{"formula": "GeTa2C2Sn", "sg": "No. 156", "case": "(0001) plane strained biaxially by -0.5%", "xc": "MACE-MPA-0 (machine-learned potential)", "E_strained − E_unstrained [meV atom⁻¹]": 0.483, "average in-plane normal stress (+ tensile, − compressive) [GPa]": -0.919}
{"formula": "BiPSe4", "sg": "No. 8", "xc": "SCAN", "calculated VBM–CBM gap [eV]": 0.29}
{"formula": "cerium orthovanadate (CeVO4)", "sg": "No. 141", "case": "(100) plane strained biaxially by -1.6%", "xc": "GGA-PBE", "net magnetic moment μ [μB per atom]": 0.17}
{"formula": "CuCrVO4", "sg": "Imma", "xc": "PBE+U", "a-axis length [angstrom]": 5.744, "lattice constant b [angstrom]": 5.796, "lattice parameter c [angstrom]": 10.43}
{"formula": "Nb3Mo3C4", "sg": "No. 99", "case": "(001) plane strained biaxially by +0.8%", "xc": "r²SCAN", "volume per atom [Å³ per atom]": 12.4}
{"formula": "In2Al2O3S3", "sg": "No. 146", "xc": "r²SCAN", "calculated VBM–CBM gap [eV]": 0.00}
{"formula": "ordered MoS0.25Se1.75", "sg": "No. 156", "case": "(0001) plane strained biaxially by +1%", "xc": "PBE+D3(BJ)", "strain perpendicular to the (0001) plane [%]": -0.388}
{"formula": "KNaTa2O6", "sg": "No. 123", "case": "(110) plane strained biaxially by +2.4%", "xc": "PBE0@PBE", "calculated VBM–CBM gap [eV]": 4.47}
{"formula": "ordered Mg0.2Zn0.8S", "sg": "No. 119", "xc": "MACE-MPA-0 (machine-learned potential)", "formation energy from the elements [eV per atom]": -0.93}
{"formula": "TiVSi2", "sg": "Pmmm", "xc": "RPBE", "remark": "doubtful: it includes the strain energy of another functional's geometry", "formation energy from the elements [eV per atom]": -0.36}
{"formula": "CuPt-ordered GaP0.5As0.5", "xc": "GGA-PBEsol", "elastic stiffness coefficient c13 [GPa]": 36.06, "elastic stiffness coefficient c33 [GPa]": 159.3, "elastic stiffness coefficient c44 [GPa]": 42.53, "Poisson's ratio (Hill)": 0.241, "Vickers hardness predicted by an empirical model [GPa]": 7.254, "longitudinal sound velocity vl (polycrystalline) [km s⁻¹]": 5.434}
{"formula": "Sr2HfTiO6", "sg": "P4/mmm", "case": "at 20 GPa", "xc": "GGA-PBE", "electron effective mass [m0]": 0.59}
{"formula": "LiCu3Al4O8", "sg": "No. 5", "case": "(010) plane strained biaxially by -0.5%", "xc": "GGA-PBEsol", "electron effective mass [m0]": 0.63}
{"formula": "Pb2Al", "sg": "I4/mmm", "xc": "GGA-PBE", "volume per atom [Å³ per atom]": 27.7}
{"formula": "Fe2Ni", "sg": "No. 227", "xc": "r²SCAN", "net magnetic moment μ [μB per atom]": 1.90}
{"formula": "cubic cesium tin tribromide", "case": "uniaxial [110] strain of +2%", "xc": "GGA-PBE", "volume per atom [Å³ per atom]": 41.5}